Calculated properties

## Mn$_{2}$(SO$_{4}$)(OH)$_{2}$ [C2/c]
r2SCAN+U results
mean spins with what they induce (Mn): 5 μB